Relaxed structures from a DFT study of Al on Ge's site at the Lomer edge dislocation in Ge (Fd-3m)

They can include metastable forms and reference structures, such as a clean host or a free molecule. Learned potentials proposed many of the starting structures, and made any amorphous part.

The defect in the dipole's cell (AlGe559, charge -1), relaxed in r2SCAN:
560
Lattice="19.962 -20.1924 -2.0262 19.9653 20.1924 1.9898 0 0 16.0607" pbc="T T T"
Ge 20.042 -18.038 -0.018
Ge 18.162 -16.555 -0.018
Ge 22.148 -16.593 -0.021
Ge 20.487 -12.274 -0.019
Ge 24.5 -12.272 -0.024
Ge 16.585 -12.212 -0.014
Ge 12.659 -12.085 -0.012
Ge 10.644 -10.762 -0.01
Ge 14.662 -10.763 -0.013
Ge 18.558 -10.794 -0.016
Ge 22.496 -10.824 -0.022
Ge 26.568 -10.847 -0.025
Ge 8.648 -6.772 -0.008
Ge 12.644 -6.77 -0.012
Ge 16.521 -6.607 -0.014
Ge 20.397 -6.491 -0.02
Ge 24.427 -6.462 -0.032
Ge 28.558 -6.295 -0.023
Ge 32.659 -6.312 -0.036
Ge 10.645 -5.474 -0.009
Ge 6.783 -5.264 -0.007
Ge 14.508 -5.264 -0.012
Ge 18.357 -5.057 -0.017
Ge 22.338 -5.035 -0.019
Ge 26.384 -4.96 -0.009
Ge 34.817 -4.957 -0.031
Ge 30.626 -4.771 -0.007
Ge 9.399 -1.31 -0.009
Ge 11.893 -1.31 -0.01
Ge 5.635 -0.822 -0.004
Ge 15.657 -0.821 -0.015
Ge 1.601 -0.746 -0.002
Ge 19.692 -0.746 -0.016
Ge 23.739 -0.696 -0.013
Ge 37.485 -0.693 -0.035
Ge 27.811 -0.554 -0.005
Ge 33.374 -0.559 -0.026
Ge 19.677 -19.446 1.99
Ge 22.332 -15.159 1.987
Ge 18.35 -15.136 1.99
Ge 20.389 -13.702 1.988
Ge 24.422 -13.739 1.984
Ge 16.514 -13.584 1.993
Ge 10.646 -9.426 1.998
Ge 14.663 -9.422 1.994
Ge 18.56 -9.399 1.992
Ge 22.5 -9.372 1.986
Ge 26.571 -9.341 1.982
Ge 30.607 -9.332 1.979
Ge 8.632 -8.102 2
Ge 12.658 -8.101 1.996
Ge 16.588 -7.978 1.993
Ge 20.489 -7.92 1.989
Ge 24.499 -7.92 1.984
Ge 28.583 -7.821 1.98
Ge 10.646 -4.172 1.998
Ge 6.871 -3.902 2
Ge 14.422 -3.902 1.996
Ge 18.174 -3.638 1.99
Ge 22.158 -3.595 1.987
Ge 26.294 -3.486 1.981
Ge 34.956 -3.49 1.976
Ge 30.619 -3.217 1.979
Ge 8.873 -2.598 1.998
Ge 12.418 -2.599 1.998
Ge 5.192 -2.219 2.003
Ge 16.1 -2.218 1.992
Ge 20.051 -2.157 1.99
Ge 24.087 -2.131 1.987
Ge 37.148 -2.115 1.972
Al 28.274 -1.973 1.984
Ge 32.975 -1.994 1.975
Ge 8.274 1.971 2.001
Ge 13.019 1.971 1.994
Ge 4.103 2.112 2.005
Ge 17.19 2.112 1.991
Ge 21.213 2.154 1.987
Ge 25.162 2.21 1.985
Ge 36.054 2.216 1.974
Ge 28.838 2.596 1.979
Ge 32.373 2.594 1.979
Ge 10.645 3.239 1.998
Ge 6.301 3.495 2.001
Ge 14.99 3.494 1.995
Ge 19.107 3.599 1.991
Ge 23.092 3.637 1.987
Ge 26.835 3.901 1.981
Ge 34.375 3.9 1.978
Ge 30.605 4.174 1.979
Ge 8.62 7.828 1.999
Ge 12.672 7.827 1.996
Ge 16.755 7.92 1.993
Ge 20.767 7.921 1.988
Ge 24.668 7.982 1.984
Ge 28.598 8.105 1.982
Ge 10.646 9.337 1.998
Ge 14.686 9.344 1.995
Ge 18.756 9.37 1.992
Ge 22.696 9.401 1.985
Ge 26.593 9.427 1.983
Ge 24.737 13.585 1.984
Ge 16.827 13.741 1.992
Ge 20.86 13.702 1.989
Ge 22.899 15.135 1.987
Ge 18.919 15.159 1.99
Ge 20.043 -18.038 3.997
Ge 18.164 -16.554 3.997
Ge 22.148 -16.593 3.994
Ge 20.487 -12.274 3.997
Ge 24.5 -12.272 3.991
Ge 16.585 -12.212 4.001
Ge 12.659 -12.085 4.002
Ge 10.645 -10.762 4.005
Ge 14.662 -10.763 4.001
Ge 18.558 -10.794 3.999
Ge 22.496 -10.824 3.993
Ge 26.568 -10.846 3.989
Ge 8.648 -6.771 4.007
Ge 12.644 -6.77 4.003
Ge 16.521 -6.606 4.001
Ge 20.397 -6.491 3.996
Ge 24.427 -6.462 4
Ge 28.558 -6.294 3.983
Ge 32.659 -6.312 3.992
Ge 10.645 -5.473 4.005
Ge 6.783 -5.264 4.007
Ge 14.508 -5.264 4.003
Ge 18.357 -5.056 3.998
Ge 22.338 -5.035 3.993
Ge 26.383 -4.958 3.973
Ge 34.817 -4.957 3.981
Ge 30.627 -4.771 3.965
Ge 9.4 -1.31 4.006
Ge 11.893 -1.31 4.005
Ge 5.635 -0.822 4.011
Ge 15.657 -0.82 3.999
Ge 1.601 -0.746 4.013
Ge 19.692 -0.746 3.997
Ge 23.739 -0.696 3.987
Ge 37.485 -0.693 3.979
Ge 27.813 -0.554 3.973
Ge 33.374 -0.559 3.977
Ge 7.864 0.555 4.009
Ge 13.428 0.556 4.002
Ge 3.758 0.693 4.013
Ge 17.534 0.694 3.998
Ge 21.58 0.744 3.994
Ge 25.616 0.823 4.005
Ge 35.604 0.818 3.981
Ge 29.34 1.316 4.005
Ge 31.835 1.308 3.987
Ge 10.646 4.776 4.006
Ge 6.435 4.958 4.009
Ge 14.858 4.957 4.002
Ge 18.923 5.034 3.997
Ge 22.902 5.057 3.993
Ge 26.748 5.266 3.987
Ge 34.468 5.264 3.984
Ge 30.611 5.478 3.986
Ge 8.593 6.309 4.007
Ge 12.698 6.308 4.004
Ge 16.831 6.452 4.001
Ge 20.864 6.493 3.996
Ge 24.737 6.611 3.991
Ge 28.612 6.774 3.989
Ge 32.607 6.777 3.985
Ge 14.684 10.849 4.003
Ge 18.755 10.824 3.999
Ge 22.695 10.796 3.993
Ge 26.593 10.767 3.991
Ge 24.668 12.214 3.991
Ge 16.753 12.274 4.001
Ge 20.765 12.274 3.996
Ge 12.672 12.367 4.004
Ge 19.103 16.595 3.998
Ge 23.084 16.553 3.995
Ge 21.206 18.037 3.995
Ge 19.678 -19.446 6.005
Ge 22.332 -15.159 6.002
Ge 18.351 -15.136 6.005
Ge 20.39 -13.702 6.003
Ge 24.423 -13.739 5.999
Ge 16.515 -13.583 6.009
Ge 10.646 -9.425 6.012
Ge 14.664 -9.421 6.008
Ge 18.56 -9.399 6.007
Ge 22.497 -9.375 6.004
Ge 26.572 -9.341 5.997
Ge 30.607 -9.333 5.994
Ge 8.632 -8.102 6.015
Ge 12.658 -8.101 6.011
Ge 16.589 -7.977 6.008
Ge 20.489 -7.92 6.004
Ge 24.496 -7.927 6.002
Ge 28.584 -7.819 5.989
Ge 10.646 -4.172 6.013
Ge 6.87 -3.902 6.015
Ge 14.423 -3.902 6.011
Ge 18.177 -3.639 6.005
Ge 22.162 -3.599 6
Ge 26.279 -3.494 5.987
Ge 34.943 -3.493 5.989
Ge 30.596 -3.237 5.983
Ge 8.873 -2.597 6.013
Ge 12.419 -2.599 6.013
Ge 5.191 -2.219 6.018
Ge 16.102 -2.218 6.007
Ge 20.054 -2.155 6.004
Ge 24.078 -2.112 5.997
Ge 37.142 -2.112 5.986
Ge 32.966 -1.972 5.988
Ge 28.227 -1.936 5.993
Ge 8.274 1.971 6.016
Ge 13.018 1.971 6.01
Ge 4.103 2.112 6.02
Ge 17.19 2.112 6.005
Ge 21.212 2.154 6
Ge 25.154 2.224 5.999
Ge 36.056 2.217 5.987
Ge 28.842 2.622 5.998
Ge 32.378 2.597 5.991
Ge 10.645 3.239 6.013
Ge 6.302 3.495 6.016
Ge 14.99 3.494 6.01
Ge 19.106 3.6 6.005
Ge 23.086 3.645 6.005
Ge 26.831 3.911 5.999
Ge 34.379 3.903 5.992
Ge 30.616 4.186 5.999
Ge 8.62 7.828 6.014
Ge 12.672 7.827 6.012
Ge 16.755 7.92 6.008
Ge 20.767 7.921 6.003
Ge 24.668 7.983 5.998
Ge 28.598 8.106 5.996
Ge 10.646 9.337 6.012
Ge 14.686 9.344 6.01
Ge 18.756 9.37 6.006
Ge 22.696 9.401 6
Ge 26.593 9.428 5.998
Ge 24.737 13.585 5.999
Ge 16.827 13.741 6.009
Ge 20.86 13.702 6.004
Ge 22.899 15.135 6.002
Ge 18.919 15.159 6.005
Ge 20.043 -18.037 8.012
Ge 18.164 -16.553 8.012
Ge 22.149 -16.593 8.009
Ge 20.486 -12.276 8.013
Ge 24.5 -12.272 8.007
Ge 16.586 -12.212 8.017
Ge 12.663 -12.079 8.018
Ge 10.646 -10.76 8.021
Ge 14.665 -10.759 8.017
Ge 18.559 -10.794 8.015
Ge 22.495 -10.826 8.01
Ge 26.569 -10.847 8.004
Ge 8.648 -6.771 8.023
Ge 12.644 -6.77 8.019
Ge 16.522 -6.607 8.017
Ge 20.398 -6.492 8.011
Ge 24.43 -6.453 8.006
Ge 28.557 -6.305 8.001
Ge 32.656 -6.307 7.999
Ge 10.645 -5.474 8.021
Ge 6.783 -5.264 8.023
Ge 14.509 -5.264 8.018
Ge 18.358 -5.057 8.013
Ge 22.338 -5.034 8.009
Ge 26.4 -4.951 7.999
Ge 34.814 -4.956 7.997
Ge 30.606 -4.77 7.994
Ge 9.4 -1.31 8.021
Ge 11.893 -1.31 8.02
Ge 5.635 -0.822 8.026
Ge 15.657 -0.821 8.015
Ge 1.601 -0.747 8.028
Ge 19.692 -0.747 8.012
Ge 23.732 -0.696 8.006
Ge 37.487 -0.693 7.994
Ge 27.831 -0.556 8.012
Ge 33.38 -0.555 7.995
Ge 7.864 0.555 8.024
Ge 13.428 0.555 8.017
Ge 3.758 0.693 8.028
Ge 17.534 0.694 8.013
Ge 21.576 0.748 8.009
Ge 25.604 0.827 8.008
Ge 35.609 0.822 7.996
Ge 29.356 1.32 8.001
Ge 31.849 1.315 8.001
Ge 10.646 4.775 8.021
Ge 6.435 4.958 8.024
Ge 14.857 4.957 8.017
Ge 18.923 5.034 8.013
Ge 22.9 5.062 8.01
Ge 26.747 5.272 8.005
Ge 34.469 5.266 8
Ge 30.615 5.485 8.005
Ge 8.593 6.308 8.022
Ge 12.698 6.308 8.019
Ge 16.83 6.452 8.016
Ge 20.862 6.495 8.013
Ge 24.735 6.615 8.007
Ge 28.613 6.777 8.005
Ge 32.611 6.782 8.003
Ge 14.686 10.846 8.02
Ge 18.755 10.823 8.015
Ge 22.695 10.797 8.008
Ge 26.593 10.769 8.006
Ge 24.668 12.214 8.007
Ge 16.754 12.273 8.016
Ge 20.765 12.274 8.011
Ge 12.675 12.362 8.02
Ge 19.097 16.594 8.013
Ge 23.082 16.553 8.01
Ge 21.203 18.037 8.01
Ge 19.678 -19.446 10.02
Ge 22.332 -15.159 10.018
Ge 18.35 -15.137 10.022
Ge 20.388 -13.704 10.019
Ge 24.423 -13.74 10.014
Ge 16.515 -13.583 10.024
Ge 10.646 -9.425 10.029
Ge 14.664 -9.421 10.026
Ge 18.561 -9.399 10.023
Ge 22.5 -9.371 10.016
Ge 26.571 -9.343 10.012
Ge 30.607 -9.334 10.009
Ge 8.632 -8.102 10.03
Ge 12.658 -8.101 10.027
Ge 16.589 -7.977 10.025
Ge 20.489 -7.92 10.02
Ge 24.501 -7.919 10.014
Ge 28.582 -7.823 10.011
Ge 10.646 -4.172 10.028
Ge 6.87 -3.902 10.03
Ge 14.423 -3.902 10.026
Ge 18.177 -3.639 10.021
Ge 22.16 -3.6 10.017
Ge 26.274 -3.495 10.013
Ge 34.944 -3.494 10.006
Ge 30.605 -3.241 10.009
Ge 8.873 -2.598 10.029
Ge 12.419 -2.599 10.028
Ge 5.191 -2.219 10.034
Ge 16.102 -2.218 10.023
Ge 20.054 -2.154 10.021
Ge 24.075 -2.109 10.017
Ge 37.142 -2.111 10.002
Ge 28.24 -1.963 10.014
Ge 32.971 -1.968 10.006
Ge 8.274 1.971 10.031
Ge 13.018 1.971 10.025
Ge 4.103 2.111 10.036
Ge 17.19 2.112 10.021
Ge 21.211 2.155 10.018
Ge 25.158 2.221 10.016
Ge 36.056 2.218 10.004
Ge 28.837 2.608 10.01
Ge 32.378 2.6 10.01
Ge 10.645 3.239 10.028
Ge 6.302 3.495 10.031
Ge 14.99 3.495 10.025
Ge 19.105 3.6 10.021
Ge 23.085 3.644 10.018
Ge 26.833 3.91 10.012
Ge 34.38 3.906 10.008
Ge 30.61 4.18 10.01
Ge 8.62 7.827 10.03
Ge 12.672 7.827 10.027
Ge 16.755 7.919 10.025
Ge 20.766 7.923 10.019
Ge 24.667 7.986 10.014
Ge 28.598 8.108 10.012
Ge 10.645 9.336 10.028
Ge 14.686 9.342 10.026
Ge 18.755 9.371 10.022
Ge 22.694 9.403 10.016
Ge 26.593 9.429 10.014
Ge 24.736 13.585 10.014
Ge 16.826 13.741 10.023
Ge 20.859 13.702 10.019
Ge 22.898 15.135 10.017
Ge 18.917 15.159 10.02
Ge 20.043 -18.038 12.028
Ge 18.163 -16.554 12.029
Ge 22.148 -16.593 12.025
Ge 20.486 -12.276 12.026
Ge 24.5 -12.272 12.022
Ge 16.585 -12.212 12.032
Ge 12.659 -12.085 12.034
Ge 10.645 -10.762 12.036
Ge 14.662 -10.763 12.033
Ge 18.558 -10.795 12.03
Ge 22.495 -10.826 12.022
Ge 26.569 -10.847 12.021
Ge 8.648 -6.771 12.038
Ge 12.644 -6.77 12.034
Ge 16.522 -6.606 12.032
Ge 20.398 -6.492 12.027
Ge 24.43 -6.453 12.023
Ge 28.557 -6.306 12.02
Ge 32.656 -6.307 12.017
Ge 10.645 -5.473 12.036
Ge 6.783 -5.264 12.038
Ge 14.509 -5.264 12.034
Ge 18.358 -5.056 12.029
Ge 22.338 -5.034 12.026
Ge 26.4 -4.951 12.026
Ge 34.813 -4.956 12.015
Ge 30.606 -4.77 12.024
Ge 9.4 -1.31 12.036
Ge 11.893 -1.31 12.036
Ge 5.635 -0.822 12.042
Ge 15.657 -0.821 12.03
Ge 1.601 -0.747 12.043
Ge 19.692 -0.747 12.029
Ge 23.732 -0.696 12.028
Ge 37.486 -0.693 12.01
Ge 27.831 -0.556 12.016
Ge 33.38 -0.555 12.016
Ge 7.864 0.555 12.039
Ge 13.428 0.556 12.032
Ge 3.758 0.693 12.043
Ge 17.534 0.695 12.029
Ge 21.576 0.748 12.026
Ge 25.604 0.827 12.024
Ge 35.609 0.822 12.012
Ge 29.356 1.32 12.019
Ge 31.848 1.315 12.018
Ge 10.646 4.775 12.036
Ge 6.435 4.957 12.04
Ge 14.857 4.957 12.033
Ge 18.923 5.034 12.029
Ge 22.9 5.062 12.024
Ge 26.747 5.272 12.019
Ge 34.469 5.266 12.016
Ge 30.615 5.485 12.014
Ge 8.593 6.308 12.037
Ge 12.698 6.307 12.034
Ge 16.831 6.451 12.031
Ge 20.862 6.495 12.026
Ge 24.735 6.614 12.02
Ge 28.613 6.777 12.019
Ge 32.611 6.782 12.013
Ge 14.684 10.848 12.033
Ge 18.754 10.824 12.03
Ge 22.695 10.797 12.024
Ge 26.593 10.768 12.022
Ge 24.668 12.214 12.022
Ge 16.752 12.274 12.031
Ge 20.764 12.274 12.026
Ge 12.67 12.367 12.034
Ge 19.097 16.594 12.028
Ge 23.082 16.553 12.025
Ge 21.203 18.037 12.025
Ge 19.677 -19.447 14.035
Ge 22.332 -15.159 14.033
Ge 18.35 -15.136 14.037
Ge 20.389 -13.703 14.034
Ge 24.422 -13.74 14.029
Ge 16.514 -13.584 14.04
Ge 10.646 -9.426 14.043
Ge 14.663 -9.423 14.04
Ge 18.56 -9.399 14.037
Ge 22.497 -9.375 14.028
Ge 26.572 -9.342 14.028
Ge 30.608 -9.333 14.025
Ge 8.632 -8.102 14.045
Ge 12.658 -8.101 14.042
Ge 16.588 -7.978 14.039
Ge 20.488 -7.921 14.035
Ge 24.496 -7.927 14.026
Ge 28.584 -7.82 14.032
Ge 10.646 -4.172 14.044
Ge 6.87 -3.902 14.045
Ge 14.423 -3.902 14.041
Ge 18.177 -3.639 14.036
Ge 22.161 -3.599 14.034
Ge 26.279 -3.494 14.039
Ge 34.943 -3.493 14.023
Ge 30.596 -3.237 14.035
Ge 8.873 -2.597 14.044
Ge 12.419 -2.599 14.043
Ge 5.191 -2.219 14.049
Ge 16.102 -2.218 14.038
Ge 20.054 -2.155 14.037
Ge 24.078 -2.112 14.038
Ge 37.142 -2.112 14.018
Ge 32.966 -1.972 14.023
Ge 28.227 -1.936 14.035
Ge 8.274 1.971 14.047
Ge 13.018 1.971 14.04
Ge 17.19 2.112 14.037
Ge 21.212 2.154 14.035
Ge 25.153 2.224 14.032
Ge 36.055 2.216 14.022
Ge 28.842 2.623 14.022
Ge 32.377 2.598 14.029
Ge 10.645 3.239 14.044
Ge 6.301 3.495 14.047
Ge 14.99 3.494 14.04
Ge 19.106 3.599 14.037
Ge 23.085 3.645 14.03
Ge 26.831 3.911 14.024
Ge 34.379 3.904 14.024
Ge 30.616 4.187 14.02
Ge 8.62 7.827 14.045
Ge 12.672 7.827 14.042
Ge 16.756 7.919 14.038
Ge 20.767 7.921 14.034
Ge 24.668 7.982 14.03
Ge 28.598 8.105 14.028
Ge 10.645 9.336 14.044
Ge 14.686 9.342 14.04
Ge 18.756 9.37 14.037
Ge 22.696 9.401 14.031
Ge 26.593 9.428 14.029
Ge 24.736 13.585 14.03
Ge 16.826 13.741 14.039
Ge 20.859 13.702 14.035
Ge 22.898 15.135 14.033
Ge 18.917 15.159 14.036
Ge 4.103 2.111 14.051
Ge 13.427 0.555 16.048
Ge 17.534 0.694 16.044
Ge 21.58 0.744 16.042
Ge 25.615 0.823 16.026
Ge 35.603 0.817 16.028
Ge 29.34 1.315 16.015
Ge 31.835 1.308 16.032
Ge 14.857 4.957 16.048
Ge 18.923 5.034 16.044
Ge 22.902 5.057 16.041
Ge 26.748 5.266 16.037
Ge 34.468 5.264 16.032
Ge 30.611 5.478 16.034
Ge 12.698 6.308 16.05
Ge 16.831 6.452 16.046
Ge 20.864 6.493 16.042
Ge 24.737 6.611 16.037
Ge 28.612 6.774 16.035
Ge 32.607 6.777 16.032
Ge 14.686 10.846 16.046
Ge 18.755 10.823 16.044
Ge 22.695 10.796 16.039
Ge 26.593 10.767 16.037
Ge 24.668 12.214 16.037
Ge 16.754 12.272 16.046
Ge 20.765 12.273 16.041
Ge 12.675 12.362 16.049
Ge 19.097 16.594 16.044
Ge 23.082 16.553 16.041
Ge 21.203 18.037 16.041
Ge 7.864 0.555 16.055
Ge 3.758 0.693 16.058
Ge 10.646 4.775 16.051
Ge 6.435 4.958 16.055
Ge 8.593 6.308 16.053
